{"compound": "Ba8AgAs5", "space_group": "I-4", "method": "r2SCAN+rVV10", "distance between the nearest barium and arsenic atoms [Å]": 3.23, "distance between the nearest barium and silver atoms [Å]": 3.47}
{"compound": "Rb3KCdCl6", "space_group": "R-3c", "method": "r2SCAN+rVV10", "distance between the nearest cadmium and chlorine atoms [Å]": 2.65, "distance between the nearest potassium and chlorine atoms [Å]": 3.07, "distance between the nearest rubidium and chlorine atoms [Å]": 3.30}
{"compound": "La3FeSb", "space_group": "Pm-3m", "method": "r2SCAN+rVV10", "distance between the nearest lanthanum and iron atoms [Å]": 2.60, "distance between the nearest lanthanum and antimony atoms [Å]": 3.67}
{"compound": "SrPuIrO6", "space_group": "P-31c", "method": "r2SCAN", "distance between the nearest iridium and oxygen atoms [Å]": 1.97, "distance between the nearest plutonium and oxygen atoms [Å]": 2.14, "distance between the nearest strontium and oxygen atoms [Å]": 2.53}
{"compound": "TbMgCo4", "space_group": "F-43m", "method": "r2SCAN", "closest Co–Co contact distance [Å]": 2.48, "distance between the nearest magnesium and cobalt atoms [Å]": 2.91, "distance between the nearest terbium and cobalt atoms [Å]": 2.91}
{"compound": "C12H14Cu3N16O6", "space_group": "P-1", "method": "r2SCAN+rVV10", "distance between the nearest oxygen and hydrogen atoms [Å]": 0.98, "distance between the nearest carbon and hydrogen atoms [Å]": 1.08, "closest N–N contact distance [Å]": 1.15, "distance between the nearest carbon and oxygen atoms [Å]": 1.24, "distance between the nearest carbon and nitrogen atoms [Å]": 1.33, "distance between the nearest copper and oxygen atoms [Å]": 1.95}
{"compound": "Rb4ScNp3Te8", "space_group": "R-3m", "method": "r2SCAN+rVV10", "distance between the nearest scandium and tellurium atoms [Å]": 3.01, "distance between the nearest neptunium and tellurium atoms [Å]": 3.16, "distance between the nearest rubidium and tellurium atoms [Å]": 3.59}
{"compound": "Pd6SnSb", "space_group": "P4/mmm", "method": "r2SCAN", "closest Pd–Pd contact distance [Å]": 2.82, "distance between the nearest palladium and tin atoms [Å]": 2.83, "distance between the nearest palladium and antimony atoms [Å]": 2.84}